{"formula": "silica", "sg": "#92", "case": "low-cristobalite structure, pulled along [100], all other stress components zero", "xc": "r²SCAN", "separation of the silicon–oxygen neighbours most extended by the load at 38.1% applied tensile strain [angstrom]": 1.902, "separation of the silicon–oxygen neighbours most extended by the load at 38.8% applied tensile strain [angstrom]": 1.977, "separation of the silicon–oxygen neighbours most extended by the load at 39.4% applied tensile strain [angstrom]": 2.025, "separation of the silicon–oxygen neighbours most extended by the load at 40% applied tensile strain [angstrom]": 2.068, "separation of the silicon–oxygen neighbours most extended by the load at 40.6% applied tensile strain [angstrom]": 2.107, "separation of the silicon–oxygen neighbours most extended by the load at 41.2% applied tensile strain [angstrom]": 2.150}